{"compound": "rock-salt NaBr", "system": "-1.2% equibiaxial strain in (001)", "method": "r²SCAN+rVV10", "remark": "doubtful", "lowest Γ-point phonon frequency excluding acoustic modes (imaginary reported as negative) [1/cm]": 121.7}
{"compound": "WPI", "system": "atomically thin sheet", "method": "PBE", "lowest Γ-point phonon frequency excluding acoustic modes (imaginary reported as negative) [1/cm]": 68.59}
{"compound": "ZrS₂", "space_group": "Fm3̄m, cubic", "method": "rev-vdW-DF2", "lowest Γ-point phonon frequency excluding acoustic modes (imaginary reported as negative) [1/cm]": 149.7}
{"compound": "Ta2RuN3", "space_group": "P3", "method": "MACE-MPA-0 (machine-learned potential)", "lowest Γ-point phonon frequency excluding acoustic modes (imaginary reported as negative) [1/cm]": 11.34}
{"compound": "Ge₅Si₃", "space_group": "P3m1, trigonal", "method": "GFN1-xTB (tight binding)", "lowest Γ-point phonon frequency excluding acoustic modes (imaginary reported as negative) [1/cm]": 47.37}
{"compound": "Na₂MgZnAs₂", "space_group": "P4̄m2, tetragonal", "method": "LDA", "lowest Γ-point phonon frequency excluding acoustic modes (imaginary reported as negative) [1/cm]": 100.7}
{"compound": "Cd₂SSe", "space_group": "P4̄m2, tetragonal", "method": "r2SCAN", "lowest Γ-point phonon frequency excluding acoustic modes (imaginary reported as negative) [1/cm]": 46.97}
{"compound": "La₂YLuO₆", "space_group": "P3m1, trigonal", "method": "PBE", "lowest Γ-point phonon frequency excluding acoustic modes (imaginary reported as negative) [1/cm]": 60.83}
{"compound": "TiSiO₄", "space_group": "P2₁, monoclinic", "method": "MACE-MPA-0 (machine-learned potential)", "lowest Γ-point phonon frequency excluding acoustic modes (imaginary reported as negative) [1/cm]": 61.17}
{"compound": "δ′-NbN", "space_group": "P63/mmc", "system": "+2% uniaxial strain along [0001]", "method": "PBE", "lowest Γ-point phonon frequency excluding acoustic modes (imaginary reported as negative) [1/cm]": 166.8}
{"compound": "HgTe", "space_group": "F4̄3m, cubic", "system": "+0.8% [110] uniaxial strain", "method": "LDA", "lowest Γ-point phonon frequency excluding acoustic modes (imaginary reported as negative) [1/cm]": 117.2}
{"compound": "Ni₃ZnN", "space_group": "Pm3̄m, cubic", "system": "in the Mn₃ZnN lattice", "method": "PET-OMat-S (machine-learned potential)", "lowest Γ-point phonon frequency excluding acoustic modes (imaginary reported as negative) [1/cm]": 132.7}
{"compound": "SrPtSb", "space_group": "P-6m2", "system": "+1.5% biaxial strain in the (0001) plane, other dimensions held", "method": "PBEsol", "lowest Γ-point phonon frequency excluding acoustic modes (imaginary reported as negative) [1/cm]": 75.60}
{"compound": "LaIrP", "space_group": "I41md", "system": "-2.25% biaxial strain in the (110) plane", "method": "rev-vdW-DF2", "lowest Γ-point phonon frequency excluding acoustic modes (imaginary reported as negative) [1/cm]": 77.95}
{"compound": "tausonite (SrTiO₃)", "system": "+1% equibiaxial strain in (001)", "method": "PBE", "lowest Γ-point phonon frequency excluding acoustic modes (imaginary reported as negative) [1/cm]": -182.6, "⟨ε∞⟩": 6.367, "experimental value": "unstrained SrTiO3 (Pm-3m): electronic permittivity 6.1 (refractive index squared)"}
{"compound": "wurtzite CdSe", "system": "-0.8% equibiaxial strain in (0001)", "method": "PW91", "lowest Γ-point phonon frequency excluding acoustic modes (imaginary reported as negative) [1/cm]": 30.27}